First-principles data

Compound; Symmetry; Functional; Remark; net magnetic moment μ [μB per atom]
Ni4SiB; Pnma; r²SCAN; -; 0.00
Nd2SiP; Cmcm; HSE06; 4f moments left out; 0.00
Ti12Sn3O28(CO4); C2; r2SCANh; -; 0.00
MgHf3N4; I4/mmm; r²SCAN; -; 0.00